Simulation summary

orthorhombic HfO₂ (hafnium oxide) in Pca2₁, No. 29 (-2% equibiaxial strain in (001)) was studied in r²SCAN, where its longest distance from Hf to its first shell of neighbours equals 2.206 Å and its strain normal to the (001) plane equals 1.299 %.